Simulation summary

Crystal	Symmetry	Method	Bulk modulus [GPa]
tetragonal K$_{3}$AgBr$_{2}$	I4/mmm, no. 139	MACE-MPA-0 (machine-learned potential)	11